{"compound": "GaN", "system": "nearest-neighbor V_Ga–Mn_Ga pair, overall spin moment 4 μB when the defect charge is +1, 5 μB when it is 0", "method": "HSE06 + one-dimensional multiphonon theory", "remark": "the spin is unsure; a lower electronic state was found; from an extrapolated curve; other routes probably dominate; such values missed their lab check badly, and real capture can be far faster", "direct non-radiative multiphonon capture cross-section for electrons at 300 K, defect initially in charge state +1 [cm²]": 6.3e-23, "direct non-radiative multiphonon capture cross-section for electrons at 150 K, defect initially in charge state +1 [cm²]": 3.7e-23, "direct non-radiative multiphonon capture cross-section for electrons at 450 K, defect initially in charge state +1 [cm²]": 2.1e-22, "electron trapping coefficient at 300 K via direct multiphonon emission, trap charge state +1 prior to capture [cm³/s]": 1.6e-15, "E_a of the electron capture cross section around 300 K, defect initially in charge state +1 [eV]": 0.06}
{"compound": "monoclinic HfO2", "space_group": "P2_1/c", "system": "nearest-neighbor H_i–H_i pair, μ_tot(q = +1) = 1 μB, μ_tot(q = 0) = 0 μB, q = 0 in a metastable atomic configuration", "method": "HISS + one-dimensional multiphonon theory with HSE06 coupling", "remark": "one charge is never the lowest (negative U); a lower electronic state was found; near or past the s-wave limit, so it only shows fast capture; such values missed their lab check badly, and real capture can be far faster", "direct non-radiative multiphonon capture cross-section for electrons at 300 K, defect initially in charge state +1 [cm²]": 3.7e-13}
{"compound": "β-Si3N4", "space_group": "P63/m", "system": "interstitial Ag, net spin 1 μB at charge 0 and 0 μB at charge -1", "method": "r2SCAN + one-dimensional multiphonon theory with HSE06 coupling", "remark": "depends on where the coupling is taken; such values missed their lab check badly, and real capture can be far faster", "direct non-radiative multiphonon capture cross-section for electrons at 300 K, defect initially in charge state 0 [cm²]": 1.2e-15}
{"compound": "4H-SiC", "system": "Ir_i, overall spin moment 0 μB when the defect charge is +1, 1 μB when it is 0", "method": "HSE06 + one-dimensional multiphonon theory", "remark": "other routes probably dominate; depends on where the coupling is taken; such values missed their lab check badly, and real capture can be far faster", "direct non-radiative multiphonon capture cross-section for electrons at 300 K, defect initially in charge state +1 [cm²]": 1.3e-18, "direct non-radiative multiphonon capture cross-section for electrons at 150 K, defect initially in charge state +1 [cm²]": 1.6e-18, "direct non-radiative multiphonon capture cross-section for electrons at 450 K, defect initially in charge state +1 [cm²]": 1.6e-18, "electron trapping coefficient at 300 K via direct multiphonon emission, trap charge state +1 prior to capture [cm³/s]": 2.6e-11, "E_a of the electron capture cross section around 300 K, defect initially in charge state +1 [eV]": 0.00}